{"formula": "B12Li5Si2", "sg": "P2_1/m", "xc": "time-dependent LDA", "position of the main maximum of −Im(1/ε) in TD-DFT [eV]": 18.8}
{"formula": "NbZr2", "sg": "P-3m1", "case": "(01-11)-oriented surface", "xc": "DFT (r2SCAN)", "surface energy γ [J/m2]": 1.58}
{"formula": "PbS2Tl2", "sg": "R-3m", "case": "temperature: 900, bands: hse06, carriers: holes, doping: 19", "xc": "AMSET without the carriers' screening of phonons (r2SCAN's bands fitted to HSE06's, with spin-orbit coupling)", "POP share of the total hole scattering rate at 900 K (pure crystal) [%]": 95, "intrinsic hole–polar-phonon scattering rate at 900 K [per ps]": 158.9, "Seebeck coefficient calculated with AMSET at 900 K and a hole concentration of 10¹⁹ cm⁻³ [μV K⁻¹]": 111}
{"formula": "Ba3Sc2IrO9", "sg": "P-3m1", "xc": "HSE06, on the structure from r2SCAN", "ε_inf": 4.86}
{"formula": "Gd9O28TaTi6", "sg": "P1", "xc": "DFT (r2SCAN)", "remark": "the magnetic order is undecided", "largest local moment [μ_B]": 6.86, "μ_0M [T]": 0.15, "lowest energy among non-FM spin configurations, referenced to FM [meV per magnetic atom]": -3}
{"formula": "NbO8Se2Y", "sg": "Cmce", "xc": "DFT (r2SCAN)", "cell volume per atom [A^3/atom]": 13.6}
{"formula": "ErGa", "sg": "Cmcm", "xc": "r2SCAN+rVV10", "remark": "4f moments left out", "magnetization M [Bohr magnetons per atom]": 0.12}
{"formula": "BaO3Pd", "sg": "P6_3cm", "xc": "hybrid DFT (HSE06)", "formation energy per atom [eV per atom]": -1.46}